Simulation summary

HfW3Al2C2 in P3m1
functional: PBEsol
formation energy per atom: -0.2 eV per atom